* BaAg2GeS4 (I222): r2SCAN+rVV10 density 4.93 g/cm³, energy above competing phases -33 meV/atom, cohesive energy 4.05 eV/atom [observed: BaAg2GeS4 (tetragonal, I-42m): density 4.93 g/cm³ (calculated from X-ray cell)]
* Y3HgS (yttrium mercury sulfide) (Pnma): DFT (r2SCAN) density 6.43 g/cm³, energy above competing phases 30 meV/atom, cohesive energy 4.34 eV/atom, states at Fermi level 0.58 per eV per atom
* Sr8Ga8O19 (strontium gallium oxide) (Cm): DFT (r2SCAN) density 5.46 g/cm³, energy above competing phases 50 meV/atom, cohesive energy 5.11 eV/atom
* Sc2TaC2 (scandium tantalum carbide) (P3m1): DFT (r2SCAN) density 6.70 g/cm³, cohesive energy 6.79 eV/atom, states at Fermi level 0.481 per eV per atom
* Nd3In4Ge (neodymium indium germanide) (I4/mcm): DFT (r2SCAN) density 7.47 g/cm³, energy above competing phases 6 meV/atom, states at Fermi level 0.52 per eV per atom
* GaSCl (Pca2_1): r2SCAN+rVV10 density 3.22 g/cm³, energy above competing phases -29 meV/atom, cohesive energy 3.56 eV/atom
* sodalite-type Sr4Al6O12Se: DFT (r2SCAN) density 3.21 g/cm³, energy above competing phases 2 meV/atom, cohesive energy 6.08 eV/atom
* NbSi2 (niobium silicide) (Cmcm): DFT (r2SCAN) density 5.50 g/cm³, energy above competing phases 136 meV/atom, cohesive energy 5.65 eV/atom, states at Fermi level 0.38 per eV per atom [observed: NbSi2 (P6222): density 5.7 g/cm³ (X-ray)]